At the ωB97M-V/SMD//B3LYP-D4 level, the aqueous cleavage of the Si-Cl bond of SiH3-Cl by HF2⁻ (3 further explicit waters, etchant at 1 mol/L, associative path) (remark: this method missed its lab check; no saddle was found, so a constrained structure stands in for it) shows a relative electronic energy of TS2 (Si-Cl scission, separated reactants as zero) of -74.0 kJ/mol.